strontium iridium fluoride (SrIrF6) (R-3, no. 148) was studied in GW (G0W0 from r2SCAN), where its theoretical band gap equals 3.10 eV. Within GW (G0W0 from r2SCAN), Cu3PS4 (Pmn21) is found to have a theoretical band gap of 2.23 eV. Within GW (G0W0 from r2SCAN), double perovskite NbLuCa2O6 is found to have a theoretical band gap of 5.50 eV. α-CuN3 (on the r2SCAN structure) was studied in G0W0 from HSE06, where its theoretical band gap equals 3.41 eV. When CuN3 (I41/a) is measured, the band gap is 4.17 eV. K2OsO6H6 (P-1, no. 2) was studied in DFT-HSE06, where its theoretical band gap equals 2.32 eV. RhSiTe (P2_1/c, no. 14) was studied in GW (G0W0 from r2SCAN), where its theoretical band gap equals 0.88 eV. CuMnRhO6 (P-31c) was studied in DFT-HSE06, where its theoretical band gap equals 0.50 eV. Within DFT-r2SCAN, CeHTe (P63/mmc) is found to have a theoretical band gap of 0.60 eV. Within DFT-HSE06, potassium strontium platinum oxide (KSr3PtO6) (R-3c, no. 167) is found to have a theoretical band gap of 0.60 eV. ordered Cd0.2Zn0.8O (I-4m2, no. 119) was studied in GW (G0W0 from r2SCAN), where its theoretical band gap equals 2.24 eV. barium scandium oxide (Ba2ScO4) (I4/mmm, no. 139) was studied in DFT-HSE06, where its theoretical band gap equals 0.25 eV. geikielite (TiMgO3) (R-3, no. 148) (on the r2SCAN structure) was studied in G0W0 from r2SCAN, where its theoretical band gap equals 5.73 eV. In the lab, it shows a band gap of 3.7 eV (298 K). Within GW (G0W0 from r2SCAN), Cu2InAlSe3S (P1) is found to have a theoretical band gap of 1.61 eV. Within GW (G0W0 from r2SCAN), InCuSiS4 (I-4, no. 82) is found to have a theoretical band gap of 2.83 eV. HgCu2SiSeS3 (Cm, no. 8) was studied in GW (G0W0 from r2SCAN), where its theoretical band gap equals 1.34 eV. Within DFT-HSE06, cesium barium neptunium oxide (Cs2BaNpO6) (Fm-3m, no. 225) is found to have a theoretical band gap of 0.36 eV. barium scandium iridium oxide (Ba3ScIr2O9) (P-3m1, no. 164) was studied in DFT-HSE06, where its theoretical band gap equals 0.35 eV. Within G0W0 from r2SCAN, tetragonal LaOCl (on the r2SCAN structure) is found to have a theoretical band gap of 6.44 eV. Within G0W0 from r2SCAN, sodium barium copper sulfide (NaBa2Cu3S5) (C2/m, no. 12) (on the r2SCAN structure) is found to have a theoretical band gap of 2.03 eV. dysprosium iron gallium sulfide (Dy3FeGaS7) (P6_3, no. 173) was studied in DFT-HSE06 (remark: 4f levels left out), where its theoretical band gap equals 2.49 eV. copper iron oxide (Cu2FeO4) (I4_1/amd, no. 141) was studied in DFT-HSE06, where its theoretical band gap equals 0.60 eV. potassium mercury cadmium fluoride (KHgCdF6) (P312, no. 149) was studied in DFT-HSE06, where its theoretical band gap equals 0.71 eV. Within GW (G0W0 from r2SCAN), ordered CuBSe1.5S0.5 (C2, no. 5) is found to have a theoretical band gap of 2.51 eV. yttrium bismuth oxide (Y6BiO12) (R-3, no. 148) was studied in DFT-r2SCAN, where its theoretical band gap equals 0.52 eV. Within GW (G0W0 from r2SCAN), Hf2Ni2GaSb (I-42d) is found to have a theoretical band gap of 0.68 eV. lithium iron palladium oxide (Li2FePd3O8) (R-3m, no. 166) was studied in DFT-HSE06, where its theoretical band gap equals 0.13 eV. Within DFT-HSE06, PtSrAsO6 (P312, no. 149) is found to have a theoretical band gap of 0.48 eV. Within G0W0 from HSE06, chalcostibite CuSbS2 (Pnma, no. 62) (on the r2SCAN+rVV10 structure) is found to have a theoretical band gap of 1.79 eV. Experiment gives it a band gap of 1.5 eV (direct, p-type). Within G0W0 from HSE06, jeppeite (K2Ti6O13) (C2/m) (on the r2SCAN structure) is found to have a theoretical band gap of 5.01 eV. Experiment gives it a band gap of 3.5 eV (powder). Within GW (G0W0 from r2SCAN), nickel rhodium fluoride (NiRhF6) (R-3, no. 148) is found to have a theoretical band gap of 0.83 eV. A random alloy of Be0.75Mn0.25Se (F-43m) was studied in DFT-HSE06, where its theoretical band gap equals 3.07 eV. Ba2ScCmO6 (Fm-3m) was studied in DFT-HSE06, where its theoretical band gap equals 0.26 eV.